{"formula": "NbW2HSe6", "sg": "#8", "xc": "DFT-r2SCAN", "electron DOS mass [m_0]": 1.27, "electron effective mass in the lightest direction [m_0]": 0.56, "largest principal value of the conduction-band effective mass tensor [m_0]": 0.82, "vertical energy gap from the conduction band edge to the next band up [eV]": 0.11, "density of states effective mass of holes mdh [m_0]": 0.81, "effective hole mass mh* along the direction of smallest mass [m_0]": 0.70}
{"formula": "Cs2PdI6", "sg": "#139", "xc": "r²SCAN+rVV10", "electron DOS mass [m_0]": 0.37, "electron effective mass in the lightest direction [m_0]": 0.07, "largest principal value of the conduction-band effective mass tensor [m_0]": 0.98, "vertical energy gap from the conduction band edge to the next band up [eV]": 0.93, "density of states effective mass of holes mdh [m_0]": 3.18, "effective hole mass mh* along the direction of smallest mass [m_0]": 1.08}
{"formula": "Ag3InSe2I2", "sg": "#115", "xc": "r²SCAN+rVV10", "electron DOS mass [m_0]": 0.13, "electron effective mass in the lightest direction [m_0]": 0.14, "largest principal value of the conduction-band effective mass tensor [m_0]": 0.18, "vertical energy gap from the conduction band edge to the next band up [eV]": 1.79, "density of states effective mass of holes mdh [m_0]": 1.57, "effective hole mass mh* along the direction of smallest mass [m_0]": 0.69}
{"formula": "GaSiAsS", "sg": "P-6m2", "xc": "r²SCAN+rVV10", "electron DOS mass [m_0]": 1.31, "electron effective mass in the lightest direction [m_0]": 0.35, "largest principal value of the conduction-band effective mass tensor [m_0]": 1.08, "vertical energy gap from the conduction band edge to the next band up [eV]": 0.73, "density of states effective mass of holes mdh [m_0]": 0.87, "effective hole mass mh* along the direction of smallest mass [m_0]": 0.18}
{"formula": "Tl2CdBr8", "sg": "#147", "xc": "DFT-r2SCAN", "electron DOS mass [m_0]": 0.31, "electron effective mass in the lightest direction [m_0]": 0.32, "largest principal value of the conduction-band effective mass tensor [m_0]": 0.33, "vertical energy gap from the conduction band edge to the next band up [eV]": 0.72, "density of states effective mass of holes mdh [m_0]": 12.71, "effective hole mass mh* along the direction of smallest mass [m_0]": 8.35}
{"formula": "SnGeI4", "sg": "#25", "xc": "DFT-r2SCAN", "electron DOS mass [m_0]": 0.98, "electron effective mass in the lightest direction [m_0]": 0.08, "largest principal value of the conduction-band effective mass tensor [m_0]": 49.24, "vertical energy gap from the conduction band edge to the next band up [eV]": 0.77, "density of states effective mass of holes mdh [m_0]": 0.90, "effective hole mass mh* along the direction of smallest mass [m_0]": 0.39}
{"formula": "CuI", "sg": "P-3m1", "xc": "r²SCAN+D4", "electron DOS mass [m_0]": 0.26, "smallest splitting between the lowest and next conduction bands near the conduction band minimum [eV]": 1.25, "electron effective mass in the lightest direction [m_0]": 0.19, "largest principal value of the conduction-band effective mass tensor [m_0]": 0.31, "vertical energy gap from the conduction band edge to the next band up [eV]": 1.34, "density of states effective mass of holes mdh [m_0]": 3.94, "experiment": "CuI (F-43m): electron mass = 0.33 m_e (from emission band temperature shift, exciton-electron collision emission)"}
{"formula": "CdNiBr4", "sg": "#166", "xc": "r²SCAN+rVV10", "electron DOS mass [m_0]": 4.98, "electron effective mass in the lightest direction [m_0]": 1.78, "largest principal value of the conduction-band effective mass tensor [m_0]": 27.77, "vertical energy gap from the conduction band edge to the next band up [eV]": 0.36, "density of states effective mass of holes mdh [m_0]": 3.66, "effective hole mass mh* along the direction of smallest mass [m_0]": 1.63}
{"formula": "lithium stannate", "sg": "#15", "xc": "DFT-r2SCAN", "electron DOS mass [m_0]": 0.40, "electron effective mass in the lightest direction [m_0]": 0.36, "largest principal value of the conduction-band effective mass tensor [m_0]": 0.46, "vertical energy gap from the conduction band edge to the next band up [eV]": 4.03, "density of states effective mass of holes mdh [m_0]": 3.00, "effective hole mass mh* along the direction of smallest mass [m_0]": 1.26}
{"formula": "CuAu3S2", "sg": "R-3m", "xc": "r²SCAN+rVV10", "electron DOS mass [m_0]": 0.44, "electron effective mass in the lightest direction [m_0]": 0.20, "largest principal value of the conduction-band effective mass tensor [m_0]": 0.30, "vertical energy gap from the conduction band edge to the next band up [eV]": 0.00, "density of states effective mass of holes mdh [m_0]": 2.08, "effective hole mass mh* along the direction of smallest mass [m_0]": 1.58}
{"formula": "SrZn2O3", "sg": "#71", "xc": "DFT-r2SCAN", "electron DOS mass [m_0]": 0.31, "electron effective mass in the lightest direction [m_0]": 0.29, "largest principal value of the conduction-band effective mass tensor [m_0]": 0.34, "vertical energy gap from the conduction band edge to the next band up [eV]": 3.00, "density of states effective mass of holes mdh [m_0]": 3.47, "effective hole mass mh* along the direction of smallest mass [m_0]": 0.47}
{"formula": "HgCdSbBr", "sg": "#51", "xc": "r²SCAN+D4", "electron DOS mass [m_0]": 0.29, "smallest splitting between the lowest and next conduction bands near the conduction band minimum [eV]": 0.59, "electron effective mass in the lightest direction [m_0]": 0.11, "largest principal value of the conduction-band effective mass tensor [m_0]": 1.07, "vertical energy gap from the conduction band edge to the next band up [eV]": 0.77, "density of states effective mass of holes mdh [m_0]": 0.78}
{"formula": "CdZrBr6", "sg": "P-31c", "xc": "r²SCAN+D4", "electron DOS mass [m_0]": 2.73, "smallest splitting between the lowest and next conduction bands near the conduction band minimum [eV]": 0.00, "electron effective mass in the lightest direction [m_0]": 1.62, "largest principal value of the conduction-band effective mass tensor [m_0]": 20.56, "vertical energy gap from the conduction band edge to the next band up [eV]": 0.05, "density of states effective mass of holes mdh [m_0]": 12.12}
{"formula": "LaSnSbO6", "sg": "#149", "xc": "DFT-r2SCAN", "electron DOS mass [m_0]": 0.47, "electron effective mass in the lightest direction [m_0]": 0.44, "largest principal value of the conduction-band effective mass tensor [m_0]": 0.56, "vertical energy gap from the conduction band edge to the next band up [eV]": 1.53, "density of states effective mass of holes mdh [m_0]": 15.09, "effective hole mass mh* along the direction of smallest mass [m_0]": 3.31}
{"formula": "ZnHfN2", "sg": "#156", "xc": "DFT-r2SCAN", "electron DOS mass [m_0]": 7.40, "electron effective mass in the lightest direction [m_0]": 0.75, "largest principal value of the conduction-band effective mass tensor [m_0]": 4.33, "vertical energy gap from the conduction band edge to the next band up [eV]": 2.08, "density of states effective mass of holes mdh [m_0]": 1.19, "effective hole mass mh* along the direction of smallest mass [m_0]": 0.44}
{"formula": "Sb2(AsO4)(PO4)", "sg": "#2", "xc": "DFT-r2SCAN", "electron DOS mass [m_0]": 2.46, "electron effective mass in the lightest direction [m_0]": 0.98, "largest principal value of the conduction-band effective mass tensor [m_0]": 4.94, "vertical energy gap from the conduction band edge to the next band up [eV]": 0.20, "density of states effective mass of holes mdh [m_0]": 1.91, "effective hole mass mh* along the direction of smallest mass [m_0]": 0.69}
{"formula": "MgAl2Te2Se2", "sg": "#166", "xc": "r²SCAN+rVV10", "electron DOS mass [m_0]": 1.50, "electron effective mass in the lightest direction [m_0]": 0.27, "largest principal value of the conduction-band effective mass tensor [m_0]": 0.91, "vertical energy gap from the conduction band edge to the next band up [eV]": 0.27, "density of states effective mass of holes mdh [m_0]": 6.29, "effective hole mass mh* along the direction of smallest mass [m_0]": 1.45}
{"formula": "CaTiN2", "sg": "Pmmn", "xc": "DFT-r2SCAN", "electron DOS mass [m_0]": 1.16, "electron effective mass in the lightest direction [m_0]": 0.22, "vertical energy gap from the conduction band edge to the next band up [eV]": 1.77, "density of states effective mass of holes mdh [m_0]": 0.68, "effective hole mass mh* along the direction of smallest mass [m_0]": 0.49, "highest hole effective mass in any crystal direction [m_0]": 1.46}
{"formula": "KMnP", "sg": "#129", "xc": "r²SCAN+rVV10", "electron DOS mass [m_0]": 3.70, "electron effective mass in the lightest direction [m_0]": 1.44, "largest principal value of the conduction-band effective mass tensor [m_0]": 1.60, "vertical energy gap from the conduction band edge to the next band up [eV]": 0.00, "density of states effective mass of holes mdh [m_0]": 2.85, "effective hole mass mh* along the direction of smallest mass [m_0]": 0.51}
{"formula": "galena (PbS)", "sg": "Fm-3m", "xc": "DFT-r2SCAN", "electron DOS mass [m_0]": 0.47, "electron effective mass in the lightest direction [m_0]": 0.20, "largest principal value of the conduction-band effective mass tensor [m_0]": 0.20, "vertical energy gap from the conduction band edge to the next band up [eV]": 1.55, "density of states effective mass of holes mdh [m_0]": 0.42, "effective hole mass mh* along the direction of smallest mass [m_0]": 0.17, "experiment": "electron mass = 0.16 m_e (300 K, n-type, 1-17e17 cm-3, apparent Faraday mass assuming spherical energy surfaces, Faraday rotation), hole mass = 0.1 m_e (halite, density-of-states)"}
{"formula": "Ga3BO6", "sg": "#33", "xc": "DFT-r2SCAN", "electron DOS mass [m_0]": 0.35, "electron effective mass in the lightest direction [m_0]": 0.35, "largest principal value of the conduction-band effective mass tensor [m_0]": 0.36, "vertical energy gap from the conduction band edge to the next band up [eV]": 2.16, "density of states effective mass of holes mdh [m_0]": 5.25, "effective hole mass mh* along the direction of smallest mass [m_0]": 2.26}
{"formula": "NaSn2N3", "sg": "#36", "xc": "r²SCAN+rVV10", "electron DOS mass [m_0]": 0.19, "electron effective mass in the lightest direction [m_0]": 0.16, "largest principal value of the conduction-band effective mass tensor [m_0]": 0.22, "vertical energy gap from the conduction band edge to the next band up [eV]": 2.70, "density of states effective mass of holes mdh [m_0]": 3.67, "effective hole mass mh* along the direction of smallest mass [m_0]": 0.88}
{"formula": "LiFeS2", "sg": "#122", "xc": "r²SCAN+rVV10", "electron DOS mass [m_0]": 1.91, "electron effective mass in the lightest direction [m_0]": 1.88, "largest principal value of the conduction-band effective mass tensor [m_0]": 2.41, "vertical energy gap from the conduction band edge to the next band up [eV]": 0.37, "density of states effective mass of holes mdh [m_0]": 2.30, "effective hole mass mh* along the direction of smallest mass [m_0]": 1.27}
{"formula": "BaCd2Sb2", "sg": "P-3m1", "xc": "r²SCAN+rVV10", "electron DOS mass [m_0]": 0.43, "electron effective mass in the lightest direction [m_0]": 0.08, "largest principal value of the conduction-band effective mass tensor [m_0]": 8.74, "vertical energy gap from the conduction band edge to the next band up [eV]": 1.28, "density of states effective mass of holes mdh [m_0]": 0.58, "effective hole mass mh* along the direction of smallest mass [m_0]": 0.24}
{"formula": "LiYS2", "sg": "R-3m", "xc": "DFT-r2SCAN", "electron DOS mass [m_0]": 1.25, "electron effective mass in the lightest direction [m_0]": 0.46, "largest principal value of the conduction-band effective mass tensor [m_0]": 0.57, "vertical energy gap from the conduction band edge to the next band up [eV]": 3.31, "density of states effective mass of holes mdh [m_0]": 2.71, "effective hole mass mh* along the direction of smallest mass [m_0]": 0.45}
{"formula": "Ag3Hg2Ga3Se8", "sg": "P2", "xc": "r²SCAN+rVV10", "electron DOS mass [m_0]": 0.15, "electron effective mass in the lightest direction [m_0]": 0.14, "largest principal value of the conduction-band effective mass tensor [m_0]": 0.19, "vertical energy gap from the conduction band edge to the next band up [eV]": 1.13, "density of states effective mass of holes mdh [m_0]": 2.37, "effective hole mass mh* along the direction of smallest mass [m_0]": 0.97}
{"formula": "Li10Hf2MoN8", "sg": "P21", "xc": "DFT-r2SCAN", "electron DOS mass [m_0]": 2.42, "electron effective mass in the lightest direction [m_0]": 0.65, "largest principal value of the conduction-band effective mass tensor [m_0]": 18.79, "vertical energy gap from the conduction band edge to the next band up [eV]": 0.09, "density of states effective mass of holes mdh [m_0]": 1.86, "effective hole mass mh* along the direction of smallest mass [m_0]": 0.44}
{"formula": "MnAgAs", "sg": "#129", "xc": "DFT-r2SCAN", "electron DOS mass [m_0]": 0.12, "electron effective mass in the lightest direction [m_0]": 0.10, "largest principal value of the conduction-band effective mass tensor [m_0]": 0.22, "vertical energy gap from the conduction band edge to the next band up [eV]": 1.27, "density of states effective mass of holes mdh [m_0]": 1.80, "effective hole mass mh* along the direction of smallest mass [m_0]": 1.06}
{"formula": "tetragonal bismuth oxyiodide", "sg": "#129", "xc": "r²SCAN+rVV10", "electron DOS mass [m_0]": 0.76, "electron effective mass in the lightest direction [m_0]": 0.21, "largest principal value of the conduction-band effective mass tensor [m_0]": 15.19, "vertical energy gap from the conduction band edge to the next band up [eV]": 0.63, "density of states effective mass of holes mdh [m_0]": 3.72, "effective hole mass mh* along the direction of smallest mass [m_0]": 0.51}
{"formula": "CsYZnSe3", "sg": "#63", "xc": "r²SCAN+rVV10", "electron DOS mass [m_0]": 0.93, "electron effective mass in the lightest direction [m_0]": 0.28, "largest principal value of the conduction-band effective mass tensor [m_0]": 2.37, "vertical energy gap from the conduction band edge to the next band up [eV]": 0.48, "density of states effective mass of holes mdh [m_0]": 1.16, "effective hole mass mh* along the direction of smallest mass [m_0]": 0.27}
{"formula": "alpha-tellurium dioxide", "xc": "DFT-r2SCAN", "electron DOS mass [m_0]": 2.67, "electron effective mass in the lightest direction [m_0]": 0.99, "largest principal value of the conduction-band effective mass tensor [m_0]": 1.33, "vertical energy gap from the conduction band edge to the next band up [eV]": 1.17, "density of states effective mass of holes mdh [m_0]": 6.84, "effective hole mass mh* along the direction of smallest mass [m_0]": 2.29}
{"formula": "NbS2Br2", "sg": "#2", "xc": "r²SCAN+rVV10", "electron DOS mass [m_0]": 2.95, "electron effective mass in the lightest direction [m_0]": 0.71, "largest principal value of the conduction-band effective mass tensor [m_0]": 14.29, "vertical energy gap from the conduction band edge to the next band up [eV]": 0.63, "density of states effective mass of holes mdh [m_0]": 5.02, "effective hole mass mh* along the direction of smallest mass [m_0]": 1.34}